DFT results

At the PET-MAD-S 1.6 (machine-learned potential) level, ordered Ge0.375Si0.625C (P3m1) shows a bulk modulus of 199 GPa. At the PET-OMat-S (machine-learned potential) level, TaNbSi3C5 (P3m1) shows a bulk modulus of 190 GPa.